DFT results

| formula | symmetry | theory | mass density [g/cm3] | decomposition energy ΔE_d (compound minus competing phases) [meV atom⁻¹] | E_coh [eV atom⁻¹] |
|---|---|---|---|---|---|
| BaMnGe3O9 | P-6c2 | r2SCAN+rVV10 | 4.68 | 43 | 5.25 |